formula; theory; remark; work of separation [J/m²]
film of LiPb (11-20) (R-3m) on LiF (100) (Fm-3m), coincidence cell 2; r2SCAN+rVV10; this method failed a lab check: work of separation; 0.274